Calculated properties

At the r²SCAN level, zinc blende GaN with Ca on 25% of the cation sites and Sn on 25% of the cation sites (stress-free, one quasi-random Ga24Ca12Sn12N48 cell) (remark: not checked against measurements) shows a unit-cell parameter a of 4.799 Å.